Computed values

crystal, space group, method, result
BaAg2TiSe4, I222, r²SCAN, mean atomic volume 27 Å³ per atom
hexagonal Al3BC3, P63, r²SCAN, calculated VBM–CBM gap 2.0 eV